DFT results

A pair made of Y incorporated on the Hf sublattice and interstitial Cu in monoclinic HfO2 (P2_1/c) (charge -1, spin 1/2, about C1 symmetry, nucleus: Cu with 3 O at 1.94 to 2.19 Å and 4 Hf at 2.57 to 2.75 Å, part of the defect and with the most spin) was studied in DD-PBE0 on HSE06 geometries (remark: this charge is never the stable one), where its atomic spin population (Voronoi partitioning) equals 0.264 electrons.